Simulation summary

crystal, symmetry, case, functional, remark, result
BaCuGa₃, #107, "(100) facet, t_film = 8.8 Å", DFT (r2SCAN), doubtful, average DOS within approximately ±0.2 eV of the Fermi level 0.569 states/eV per atom
AgCuZn₂, #119, "(100) facet, t_film = 9.3 Å", DFT (r2SCAN), doubtful, average DOS within approximately ±0.2 eV of the Fermi level 0.310 states/eV per atom
TaNbNi, Fddd, "(100) surface, 3.8 Å film", r2SCAN+SOC, "doubtful: the average over energy may be far from the value at the Fermi level itself, and can even change the other way", average DOS within approximately ±0.2 eV of the Fermi level 1.207 states/eV per atom
MnCr₂TeO₈, #65, "(100) facet, t_film = 9.5 Å", r2SCAN+rVV10, not the ground state, average DOS within approximately ±0.2 eV of the Fermi level 0.228 states/eV per atom; spin polarisation near the Fermi level 100 %; highest spin magnetic moment among all atomic sites 2.804 μB
Mg3Y3CuGe2, P-62m, "(10-10) surface, 12.4 Å film", WC, -, average DOS within approximately ±0.2 eV of the Fermi level 0.492 states/eV per atom
EuGa, #12, "(001) facet, t_film = 10.5 Å", BEEF-vdW, -, average DOS within approximately ±0.2 eV of the Fermi level 1.030 states/eV per atom; spin polarisation near the Fermi level 30.97 %; highest spin magnetic moment among all atomic sites 6.675 μB
Y₂ZnSn, #11, -, SOGGA, -, average DOS within approximately ±0.2 eV of the Fermi level 1.028 states/eV per atom
La₆In₂Sb, #189, -, hybrid DFT (HSE06), -, average DOS within approximately ±0.2 eV of the Fermi level 0.914 states/eV per atom
CoPtCu₄, #164, "(101̄0) facet, t_film = 6.7 Å", optPBE-vdW, -, average DOS within approximately ±0.2 eV of the Fermi level 0.724 states/eV per atom; spin polarisation near the Fermi level -40.57 %; highest spin magnetic moment among all atomic sites 1.663 μB
ScTiNi, #62, "(001) facet, t_film = 11.0 Å", r2SCAN+rVV10, -, average DOS within approximately ±0.2 eV of the Fermi level 0.938 states/eV per atom
Ca₂RhAl₃, #194, "(101̄0) facet, t_film = 14.4 Å", DFT (r2SCAN), -, average DOS within approximately ±0.2 eV of the Fermi level 0.525 states/eV per atom
Zr₂Mo₂C₃, #160, "(112̄0) facet, t_film = 4.7 Å", DFT-PBEsol, -, average DOS within approximately ±0.2 eV of the Fermi level 0.578 states/eV per atom
Sc₂TiNbGe₂, #115, "(001) facet, t_film = 22.0 Å", hybrid DFT (HSE06), -, average DOS within approximately ±0.2 eV of the Fermi level 0.482 states/eV per atom
HfTi₃Cu₂, #99, "(110) facet, t_film = 4.2 Å", DFT-PBEsol, -, average DOS within approximately ±0.2 eV of the Fermi level 1.504 states/eV per atom
Ca₂Ag₃In₂, #12, "(001) facet, t_film = 13.1 Å", DFT (r2SCAN), -, average DOS within approximately ±0.2 eV of the Fermi level 0.456 states/eV per atom
PdNi₃, #12, "(010) facet, t_film = 5.2 Å", DFT-PBEsol, -, average DOS within approximately ±0.2 eV of the Fermi level 1.885 states/eV per atom; spin polarisation near the Fermi level -84.98 %; highest spin magnetic moment among all atomic sites 0.861 μB
HfZrCSi, P4/mmm, "(110) surface, 7.5 Å film", r2SCAN+SOC, -, average DOS within approximately ±0.2 eV of the Fermi level 0.253 states/eV per atom
Ca₃Ga₂Ge₄, #12, -, DFT (LDA), -, average DOS within approximately ±0.2 eV of the Fermi level 0.177 states/eV per atom
YRh₂As₂, #129, -, DFT (LDA), -, average DOS within approximately ±0.2 eV of the Fermi level 0.618 states/eV per atom
Fe₂Co₄CGe₂, #139, "(101) facet, t_film = 4.1 Å", DFT (r2SCAN), -, average DOS within approximately ±0.2 eV of the Fermi level 0.540 states/eV per atom; spin polarisation near the Fermi level -33.94 %; highest spin magnetic moment among all atomic sites 2.654 μB
ScAl₂Si₂, #164, -, SCAN+rVV10, -, average DOS within approximately ±0.2 eV of the Fermi level 0.341 states/eV per atom
CaSc₂Pd₂, #127, -, r2SCAN+SOC, doubtful, average DOS within approximately ±0.2 eV of the Fermi level 0.708 states/eV per atom
Hf₂Pt₃Pd, #99, -, hybrid DFT (HSE06), -, average DOS within approximately ±0.2 eV of the Fermi level 0.449 states/eV per atom
NbNiSi₂, #129, "(100) facet, t_film = 8.9 Å", DFT-PBEsol, -, average DOS within approximately ±0.2 eV of the Fermi level 0.849 states/eV per atom; highest spin magnetic moment among all atomic sites 0.000 μB
Sr₂PdIn₂, -, "thin film exposing the (001) face, thickness ≈ 11 Å, indices referred to the ordered cell, Ga substituted for the outermost In", hybrid DFT (HSE06), -, average DOS within approximately ±0.2 eV of the Fermi level 0.536 states/eV per atom
TiTe₅, #63, "two-dimensional structure, number of layers: 1", MGGAC, -, average DOS within approximately ±0.2 eV of the Fermi level 0.154 states/eV per atom
HfPdAgIn, F-43m, "(110) surface, 9.3 Å film", hybrid DFT (HSE06), -, average DOS within approximately ±0.2 eV of the Fermi level 0.472 states/eV per atom
Cu₂Ni₃Ge₂, #166, "(0001) facet, t_film = 12.3 Å", optPBE-vdW, -, average DOS within approximately ±0.2 eV of the Fermi level 0.433 states/eV per atom
LaRhNiSi2, I-4m2, "(100) surface, 8.1 Å film", mTASK, -, average DOS within approximately ±0.2 eV of the Fermi level 0.460 states/eV per atom
Cr₂Pd₂C, -, "thin film exposing the (101̄1) face, thickness ≈ 7 Å, indices referred to the ordered cell, Mn substituted for the outermost Cr", DFT (r2SCAN), -, average DOS within approximately ±0.2 eV of the Fermi level 0.626 states/eV per atom; spin polarisation near the Fermi level 30.52 %; highest spin magnetic moment among all atomic sites 3.509 μB
Fr₂BiF₆, -, "thin film exposing the (101̄1) face, thickness ≈ 8 Å, indices referred to the ordered cell, Cl substituted for the outermost F", HISS, -, average DOS within approximately ±0.2 eV of the Fermi level 0.172 states/eV per atom
Zr₃NO, #148, "(0001) facet, t_film = 10.4 Å", DFT (r2SCAN), -, average DOS within approximately ±0.2 eV of the Fermi level 0.590 states/eV per atom